HgMnF$_4$ [I4$_1$md, No. 109] by r²SCAN -> ΔE$_f$ -2.23 eV atom⁻¹
PdHfO$_4$ [P2$_1$, No. 4] by r²SCAN -> ΔE$_f$ -2.08 eV atom⁻¹
FeReF$_7$ [Fmmm, No. 69] by r²SCAN+U+rVV10 -> ΔE$_f$ -2.36 eV atom⁻¹
Tl2MoO6 [P-1] by r²SCAN -> ΔE$_f$ -1.37 eV atom⁻¹
AgGa$_2$ZrO$_6$ [C2/c, No. 15] by r²SCAN -> ΔE$_f$ -2.07 eV atom⁻¹
LiSc$_2$S$_3$ [P$\bar{3}$m1, No. 164] by r²SCAN -> ΔE$_f$ -2.06 eV atom⁻¹
Rb$_2$Cu$_3$SbF$_{11}$ [Cm, No. 8] by r²SCAN+U -> ΔE$_f$ -2.32 eV atom⁻¹
Ir$_2$MoO$_7$ [P2$_1$/c, No. 14] by r²SCAN+rVV10 -> ΔE$_f$ -1.39 eV atom⁻¹